HSE06 on r2SCAN+rVV10 geometries predicts that a substrate-free HfO2 film 6 cation layers thick, cut parallel to the (100) plane of the monoclinic P21/c crystal (with 1 × (O replaced by 2 Cl) on each face per 27 Å² cell) (remark: this method missed its lab check; the k-mesh can miss a band edge) has an ionisation energy (from the bulk band edge, mean of both faces) of 9.36 eV.
r2SCAN+rVV10 predicts that a free-standing (011) film of 7 cation layers cut from non-polar orthorhombic (Pbcn) ZrO2 (indexed on a 5.0 × 5.6 × 5.2 Å cell, bare) (remark: not checked against measurements; the Pbcn crystal isn't quite a minimum; the film left that phase as it relaxed, and what it became depends on the search; the k-mesh can miss a band edge) has an ionisation energy (mean of both faces) of 6.75 eV, an electron affinity (mean of both faces) of 2.24 eV and a calculated band gap (counting any surface states) of 4.51 eV.
HSE06 on r2SCAN+rVV10 geometries gives a freestanding Hf0.5Zr0.5O2 membrane with (010) faces and 6 cation layers, derived from the polar oIII polymorph (Pca2_1) (polar axis c, Hf and Zr in alternate planes, 1×2 cell, bare) (remark: this method missed its lab check; it may have no barrier to the lower form; only metastable; the k-mesh can miss a band edge) an ionisation energy (from the bulk band edge, mean of both faces) of 8.48 eV.